LaCu7O12 (Im-3), Zn substituting for Cu (6-fold site), 1 in 14 | r²SCAN+rVV10+SOC (remark: doubtful: it includes the strain energy of another functional's geometry) | ΔE_sub -1.28 eV
TiMoC, film with its surfaces parallel to the (11-20) planes, about 8 Å thick | HSE | workfunction 3.33 eV
MgHg2S3 (Imm2) | optB86b-vdW (remark: doubtful: it includes the strain energy of another functional's geometry) | E_f -0.64 eV per atom
Ca4AuAgN2(010) (Amm2, No. 38), 5.3 Å film | r²SCAN | workfunction 3.02 eV